## TaN (P-62m)
r2SCAN+rVV10 results
net spin moment: 0.00 μB per atom

## Sr-Gd-Al compound Sr3GdAl8 (R3m)
r2SCAN+rVV10 results
remark: the magnetic order is undecided
net spin moment: 0.00 μB per atom